| crystal | space group | system | method | remark | result |
|---|---|---|---|---|---|
| InPbSb | P63mc | +3% biaxial strain in the (0001) plane | PET-OMAD-S (machine-learned potential) | - | strain energy 6.647 meV per atom; mean in-plane normal stress in the tension-positive convention 1.162 GPa |
| MoNiAg2Al6 | Amm2 | -2% uniaxial strain along [100] | EAM (force field) | doubtful: it relaxed to a cell whose proportions differ from the given one's by over 8% | strain energy 1.594 meV per atom; uniaxial tensile stress (negative in compression) -1.420 GPa |
| Sr3MoO6 | C2/m | -1.5% uniaxial strain along [010] | r²SCAN | - | strain energy 1.404 meV per atom; uniaxial tensile stress (negative in compression) -1.922 GPa |
| calcium nitride chloride | R-3m | +1.5% shear strain between [1-100] and [11-20] | PET-OMat-S (machine-learned potential) | - | strain energy 0.618 meV per atom; σ_shear 0.676 GPa |
| BaPbTi2O6 | Amm2 | +2.4% uniaxial strain along [010], other dimensions held | GGA-PBEsol | - | strain energy 5.223 meV per atom; uniaxial tensile stress (negative in compression) 5.661 GPa |
| Zr5Al3 | I4/mcm | -0.75% uniaxial strain along [001] | r²SCAN | - | strain energy 0.631 meV per atom; uniaxial tensile stress (negative in compression) -1.139 GPa |
| Mg2Hf2Pt4SbAs3 | C2 | -2.4% biaxial strain in the (001) plane | optPBE-vdW | - | strain energy 12.62 meV per atom; mean in-plane normal stress in the tension-positive convention -4.378 GPa |
| rocksalt stannous telluride | - | +1% uniaxial strain along [111] | TM | - | strain energy 0.282 meV per atom; uniaxial tensile stress (negative in compression) 0.389 GPa |